| compound | system | method | WF [eV] |
|---|---|---|---|
| WCr2 | (001) film, about 13 Å thick, with Mn for the outermost Cr | MS1 | 3.55 |